DFT-r2SCAN gives Ag₂AcLaSe₄ in P2/m an Ag-site bond length averaged over the 6 nearest neighbours of 2.972 Å.
DFT-HSE06 predicts that AgRbBi₂S₄ in C2 has an Ag-site bond length averaged over the 6 nearest neighbours of 3.226 Å.
DFT-HSE06 gives ordered K₃AgI₀.₅Br₁.₅ in C2 an Ag-site bond length averaged over the 6 nearest neighbours of 3.514 Å.